Simulation summary

ZrNbCN [Pmma, orthorhombic]
functional: TM
reflectance at 589 nm: 38.01 %
refractive index at 589 nm: 2.424
extinction coefficient at 589 nm: 1.979
refractive index at 193 nm: 2.187
extinction coefficient at 193 nm: 2.316

Hf₂P₃ [Cmcm, orthorhombic]
functional: DFT (PBEsol)
reflectance at 589 nm: 49.92 %
refractive index at 589 nm: 3.406
extinction coefficient at 589 nm: 2.792
refractive index at 193 nm: 1.894
extinction coefficient at 193 nm: 2.584

Hf₂IrRhPd₂Ga₂ [P4̄m2, tetragonal], fixed Hf₂IrRhCo₂Ga₂ cell
functional: r2SCAN meta-GGA
reflectance at 589 nm: 37.17 %
refractive index at 589 nm: 2.678
extinction coefficient at 589 nm: 1.876
refractive index at 193 nm: 1.968
extinction coefficient at 193 nm: 2.487

antiperovskite Sc₃InN
functional: r2SCAN meta-GGA
reflectance at 589 nm: 45.06 %
refractive index at 589 nm: 3.358
refractive index at 193 nm: 1.165
extinction coefficient at 193 nm: 2.085